Calculated properties

Mg$_{2}$AuCu$_{3}$ (R$\bar{3}$m) by mBEEF → computed band gap 0.00 eV
SiSe$_{2}$ (I$\bar{4}$2d), under 6 GPa pressure by r2SCAN → min. optical phonon freq. at Γ (imag. as negative) 90.82 cm-1, average lattice thermal conductivity at 300 K 8.074 W m-1 K-1, phonon thermal conductivity κ$_{ph}$ in the plane normal to c at 300 K 6.865 W m-1 K-1, lattice thermal conductivity in the c direction at 300 K 10.49 W m-1 K-1, isotropic average of the lattice thermal conductivity tensor at 300 K in the absence of isotopic disorder 8.602 W m-1 K-1
Ga$_{2}$AlBN$_{4}$ (P3m1) by HSE06 → polycrystalline transverse sound velocity 3.870 km s⁻¹, Debye temperature from elastic constants 605.9 K
V3CrSe8 (P-3m1) by HSE06 → density of electronic states g(E) within roughly 0.4 eV on either side of the Fermi level 0.320 states/eV per atom, spin polarisation near the Fermi level 60.02 %, largest local spin magnetic moment μ$_{spin}$ 3.006 μ_B
CaB$_{2}$GeO$_{6}$ (R$\bar{3}$) by r2SCAN → density ρ 3.804 g/cc, mean nearest-neighbour (NN) spacing 1.529 Å, lattice parameter a 4.718 Å, c-axis lattice parameter 15.65 Å, average of the 6 shortest interatomic distances from the Ca site 2.380 Å
In$_{2}$Se$_{2}$S (Cm) by r2SCAN+rVV10 → electron effective mass 0.14 m_0
BeZn$_{3}$Te$_{4}$ (P$\bar{4}$m2) by r2SCAN+D3(BJ) → total (electronic + ionic) dielectric constant 9.8
rock-salt TiN by PET-MAD-S 1.6 (machine-learned potential) (remark: without LO-TO splitting) → maximum zone-center phonon frequency (no LO-TO splitting) 531 cm-1
In$_{2}$Ga$_{2}$Al$_{3}$N$_{7}$ (R3m) by PBEsol → bulk modulus K 173 GPa
SrAgSCl (P4/nmm), [001] axis strained uniaxially by +1.2% by r2SCAN → min. optical phonon freq. at Γ (imag. as negative) 39.37 cm-1, average high-frequency dielectric constant 5.063, long-wavelength refractive index n$_{∞}$ averaged over polarisation directions 2.250
La$_{2}$PdGa (Amm2) by PBEsol (remark: doubtful) → resistivity ρ at 300 K 204.5 μΩ cm
Ca2ScTaO6 (I4/m) by AM05 → min. optical phonon freq. at Γ (imag. as negative) -138.9 cm-1
W$_{2}$SiGe (Cmmm) by r2SCAN-L → cell volume per atom 15.1 A^3/atom
InAl$_{2}$NP$_{2}$ (I$\bar{4}$m2), +2.25% shear, axes [100] and [001] by LDA → computed band gap 0.19 eV
NbRu$_{3}$ (I4/mmm) by r2SCAN+SOC → density of electronic states g(E) within roughly 0.2 eV on either side of the Fermi level 1.002 states/eV per atom, mean Fermi speed 4.802 10⁵ m/s, structural energy difference relative to the P63/mmc form 51.30 meV/atom
In$_{2}$PAs (R3m), +1% biaxial strain parallel to (0001) by r2SCAN → relative change in the (0001) interplanar spacing -0.574 %
Ge7C (Pmm2) by LDA → cell volume per atom 18.8 A^3/atom
CdSiF$_{6}$ (R$\bar{3}$), +2% biaxial strain parallel to (10$\bar{1}$0) by LDA → computed minimum vertical band gap 4.830 eV
Ir$_{4}$CuAl$_{3}$ (P4/mmm) by MACE-MPA-0 (machine-learned potential) → min. optical phonon freq. at Γ (imag. as negative) 72.43 cm-1
LuScB2O6 (R-3) by PBEsol (remark: without LO-TO splitting) → maximum zone-center phonon frequency (no LO-TO splitting) 1228 cm-1
LaZrPd2Sb2 (P-3m1) by AM05 → E$_{form}$ -0.96 eV per atom
InGaOSe$_{2}$ (Cc) by PBEsol → cell volume per atom 26.2 A^3/atom
ZnN6 (P21/c) by PET-OMAD-S+D3(BJ) (machine-learned potential) (remark: without LO-TO splitting) → maximum zone-center phonon frequency (no LO-TO splitting) 2281 cm-1
MoPt2-type WPt$_{2}$ by HSE06 (remark: without LO-TO splitting) → maximum zone-center phonon frequency (no LO-TO splitting) 194 cm-1
HfAuGa (F$\bar{4}$3m) by HSE06 → Poisson's ratio ν$_{H}$ in the Hill approximation 0.302, longitudinal sound velocity v$_{l}$ (polycrystalline) 4.220 km s⁻¹, polycrystalline transverse sound velocity 2.249 km s⁻¹, Debye temperature from elastic constants 275.6 K
BaIrRhB$_{2}$ (F222) by r2SCAN+rVV10 → density of electronic states g(E) within roughly 0.4 eV on either side of the Fermi level 0.249 states/eV per atom
HfTiTa$_{4}$ (F$\bar{4}$3m), at the lattice parameters of HfZrTa$_{4}$ by PBEsol → density of electronic states g(E) within roughly 0.2 eV on either side of the Fermi level 2.360 states/eV per atom, direction-averaged ω$_{p}$ 4.081 eV, direction-averaged ρλ 7.104 10⁻¹⁶ Ω m²
PtTa$_{2}$S$_{4}$Se$_{2}$ (C2/m) by rVV10 → density of electronic states g(E) within roughly 0.2 eV on either side of the Fermi level 0.172 states/eV per atom
Mn$_{2}$AlSi (I4mm) by PBEsol → cell volume per atom 12.6 A^3/atom
ScGa$_{2}$N$_{3}$ (Imm2), at the lattice parameters of ScIn$_{2}$N$_{3}$ by PBEsol → total (electronic + ionic) dielectric constant 16.7
Ag$_{2}$AuTlTiSe$_{4}$ (P$\bar{4}$2m) by PBEsol → cell volume per atom 27.1 A^3/atom
WSi$_{3}$C$_{4}$ (Amm2), -4.5% biaxial strain parallel to (001) by r2SCAN → density of electronic states g(E) within roughly 0.2 eV on either side of the Fermi level 0.174 states/eV per atom, E(ε) − E(0) 57.04 meV/atom, half-trace of the in-plane stress tensor (compression negative) -19.35 GPa